MoCo2 in Fd-3m by DFT (PBEsol) => average DOS within approximately ±0.2 eV of the Fermi level 1.645 states/eV per atom, DOS spin polarization near EF -28.98 %, largest atomic spin magnetic moment 0.722 Bohr magnetons
L10 NiPt, spin-unpolarized by DFT-LDA => average DOS within approximately ±0.4 eV of the Fermi level 1.713 states/eV per atom
V6As3P in Cmc2_1 by DFT (PBE) => largest atomic spin magnetic moment 0.000 Bohr magnetons
In2Ga2SeTe3 in Pmm2, shear strain of +3% between the [001] and [100] directions by MACE-MPA-0 (machine-learned potential) => elastic strain energy 1.994 meV atom⁻¹, shear component of the stress tensor 0.757 GPa